Computed values

Task: estimate the PET-OMAD-S (machine-learned potential) result for trigonal YGaN$_{2}$ (space group P3m1).
Answer: elastic stiffness coefficient c$_{44}$ 30.95 GPa, ν$_{H}$ 0.365, polycrystalline longitudinal sound velocity 5.843 km/s, speed of sound (shear waves, polycrystal) 2.695 km/s and Debye characteristic temperature from elastic data 370.1 K

Task: estimate the SevenNet-0 (machine-learned potential) result for rhombohedral LiAuF$_{2}$ (space group R-3m).
Answer: elastic stiffness coefficient c$_{44}$ 11.16 GPa and ν$_{H}$ 0.343

Q: What does EAM (force field) give for trigonal Co$_{3}$CuAl$_{2}$ (space group P3m1) (remark: doubtful: it relaxed to a cell whose proportions differ from the given one's by over 8%)?
A: The elastic stiffness coefficient c$_{44}$ is 29.59 GPa, the ν$_{H}$ is 0.327, the polycrystalline longitudinal sound velocity is 4.642 km/s, the speed of sound (shear waves, polycrystal) is 2.356 km/s and the Debye characteristic temperature from elastic data is 335.1 K.

Task: estimate the SevenNet-0 (machine-learned potential) result for YRu2GeSi (space group I4mm).
Answer: elastic stiffness coefficient c$_{44}$ 33.53 GPa, ν$_{H}$ 0.363, polycrystalline longitudinal sound velocity 5.138 km/s, speed of sound (shear waves, polycrystal) 2.385 km/s and Debye characteristic temperature from elastic data 308.3 K

Q: What does PET-OMAD-S (machine-learned potential) give for tetragonal BeHgSiSe$_{4}$ (space group I-4)?
A: The elastic stiffness coefficient c$_{44}$ is 34.22 GPa, the ν$_{H}$ is 0.253, the polycrystalline longitudinal sound velocity is 3.705 km/s, the speed of sound (shear waves, polycrystal) is 2.129 km/s and the Debye characteristic temperature from elastic data is 248.2 K.

Task: estimate the PET-OMAD-S (machine-learned potential) result for Ir5Cu (space group P4/mmm).
Answer: elastic stiffness coefficient c$_{44}$ 200.5 GPa, ν$_{H}$ 0.239, polycrystalline longitudinal sound velocity 5.221 km/s, speed of sound (shear waves, polycrystal) 3.058 km/s and Debye characteristic temperature from elastic data 421.7 K

Task: estimate the PET-OMat-S (machine-learned potential) result for tetragonal EuAgAl$_{3}$ (space group I4mm).
Answer: elastic stiffness coefficient c$_{44}$ 41.92 GPa, ν$_{H}$ 0.275, polycrystalline longitudinal sound velocity 4.459 km/s, speed of sound (shear waves, polycrystal) 2.486 km/s and Debye characteristic temperature from elastic data 297.8 K

Task: estimate the PET-MAD-S 1.6+D3(BJ) (machine-learned potential) result for rhombohedral KNaLiCu$_{3}$P$_{2}$ (space group R3m).
Answer: elastic stiffness coefficient c$_{44}$ 36.42 GPa, ν$_{H}$ 0.273, polycrystalline longitudinal sound velocity 4.554 km/s, speed of sound (shear waves, polycrystal) 2.544 km/s and Debye characteristic temperature from elastic data 322.3 K

Task: estimate the PBEsol result for VNi7 (space group P-6m2) (on the lattice of HfNi7).
Answer: elastic stiffness coefficient c$_{44}$ 53.33 GPa, maximum atom-resolved spin moment 0.234 μB, ν$_{H}$ 0.309, polycrystalline longitudinal sound velocity 5.442 km/s, speed of sound (shear waves, polycrystal) 2.863 km/s and Debye characteristic temperature from elastic data 422.8 K

Q: What does PET-OMat-S (machine-learned potential) give for hexagonal LaFe$_{2}$Si (space group P6$_{3}$/mmc)?
A: The elastic stiffness coefficient c$_{44}$ is 18.19 GPa, the ν$_{H}$ is 0.322, the polycrystalline longitudinal sound velocity is 4.809 km/s, the speed of sound (shear waves, polycrystal) is 2.465 km/s and the Debye characteristic temperature from elastic data is 310.5 K.

Task: estimate the HSE06 result for tetragonal TaAg$_{3}$ (space group I4/mmm) (with the lattice vectors of TaPd$_{3}$).
Answer: elastic stiffness coefficient c$_{44}$ 99.57 GPa

Q: What does PET-OMat-S (machine-learned potential) give for GaB4P5 (space group R3m)?
A: The elastic stiffness coefficient c$_{44}$ is 95.92 GPa, the ν$_{H}$ is 0.179, the empirically estimated Vickers hardness is 15.56 GPa, the polycrystalline longitudinal sound velocity is 8.869 km/s, the speed of sound (shear waves, polycrystal) is 5.543 km/s and the Debye characteristic temperature from elastic data is 768.1 K.

Task: estimate the EAM (force field) result for rhombohedral Zr$_{2}$Mo$_{3}$Ni (space group R-3m) (remark: doubtful: it relaxed to a cell whose proportions differ from the given one's by over 8%).
Answer: elastic stiffness coefficient c$_{44}$ 76.10 GPa, ν$_{H}$ 0.328, polycrystalline longitudinal sound velocity 5.840 km/s, speed of sound (shear waves, polycrystal) 2.958 km/s and Debye characteristic temperature from elastic data 382.0 K

Q: What does PET-OMat-S (machine-learned potential) give for SnZnS2 (space group P-3m1)?
A: The elastic stiffness coefficient c$_{44}$ is 21.58 GPa, the ν$_{H}$ is 0.373, the polycrystalline longitudinal sound velocity is 4.188 km/s, the speed of sound (shear waves, polycrystal) is 1.882 km/s and the Debye characteristic temperature from elastic data is 229.9 K.

Task: estimate the PET-OMat-S (machine-learned potential) result for tetragonal U$_{2}$RhMg$_{8}$ (space group P4/mmm).
Answer: elastic stiffness coefficient c$_{44}$ 33.91 GPa, ν$_{H}$ 0.263, polycrystalline longitudinal sound velocity 3.917 km/s, speed of sound (shear waves, polycrystal) 2.221 km/s and Debye characteristic temperature from elastic data 256.0 K

Task: estimate the MACE-MPA-0 (machine-learned potential) result for tetragonal LuIrFeB$_{2}$ (space group I-4m2).
Answer: elastic stiffness coefficient c$_{44}$ 102.2 GPa, ν$_{H}$ 0.033, polycrystalline longitudinal sound velocity 4.029 km/s, speed of sound (shear waves, polycrystal) 2.801 km/s and Debye characteristic temperature from elastic data 391.3 K

Q: What does HSE06 give for rhombohedral BiY$_{2}$FeO$_{6}$ (space group R3) (remark: not the ground state)?
A: The elastic stiffness coefficient c$_{44}$ is 55.83 GPa, the maximum atom-resolved spin moment is 4.134 μB, the ν$_{H}$ is 0.334, the polycrystalline longitudinal sound velocity is 5.711 km/s, the speed of sound (shear waves, polycrystal) is 2.849 km/s and the Debye characteristic temperature from elastic data is 396.2 K.

Q: What does PET-OMat-S (machine-learned potential) give for AuNi2IO6 (space group R3) (on the lattice of AgNi2IO6)?
A: The elastic stiffness coefficient c$_{44}$ is 17.90 GPa, the ν$_{H}$ is 0.378, the polycrystalline longitudinal sound velocity is 4.690 km/s, the speed of sound (shear waves, polycrystal) is 2.077 km/s and the Debye characteristic temperature from elastic data is 305.2 K.

Q: What does MACE-MPA-0 (machine-learned potential) give for trigonal Cd6SSeTe4 (space group P3m1)?
A: The elastic stiffness coefficient c$_{44}$ is 10.14 GPa, the ν$_{H}$ is 0.347, the polycrystalline longitudinal sound velocity is 3.127 km/s, the speed of sound (shear waves, polycrystal) is 1.514 km/s and the Debye characteristic temperature from elastic data is 156.4 K.

Task: estimate the PBEsol result for tetragonal AuInGeS$_{4}$ (space group I-4) (remark: doubtful).
Answer: elastic stiffness coefficient c$_{44}$ -2.29 GPa

Q: What does MACE-MPA-0 (machine-learned potential) give for NiGa2 (space group P4/mmm)?
A: The elastic stiffness coefficient c$_{44}$ is 38.15 GPa, the ν$_{H}$ is 0.312, the polycrystalline longitudinal sound velocity is 4.598 km/s, the speed of sound (shear waves, polycrystal) is 2.404 km/s and the Debye characteristic temperature from elastic data is 320.7 K.

Task: estimate the PET-OMat-S (machine-learned potential) result for tetragonal Ta$_{8}$Pb (space group I4/mmm).
Answer: elastic stiffness coefficient c$_{44}$ 81.49 GPa, ν$_{H}$ 0.357, polycrystalline longitudinal sound velocity 3.786 km/s, speed of sound (shear waves, polycrystal) 1.783 km/s and Debye characteristic temperature from elastic data 223.8 K

Task: estimate the PET-OMat-S (machine-learned potential) result for tetragonal Ti$_{2}$FePt$_{9}$ (space group P4/mmm) (remark: not the ground state).
Answer: elastic stiffness coefficient c$_{44}$ 123.6 GPa, ν$_{H}$ 0.311, polycrystalline longitudinal sound velocity 4.465 km/s, speed of sound (shear waves, polycrystal) 2.338 km/s and Debye characteristic temperature from elastic data 314.4 K

Task: estimate the MACE-MPA-0 (machine-learned potential) result for CrPt4Au3 (space group I4/mmm).
Answer: elastic stiffness coefficient c$_{44}$ 61.14 GPa, ν$_{H}$ 0.369, polycrystalline longitudinal sound velocity 3.700 km/s, speed of sound (shear waves, polycrystal) 1.683 km/s and Debye characteristic temperature from elastic data 223.0 K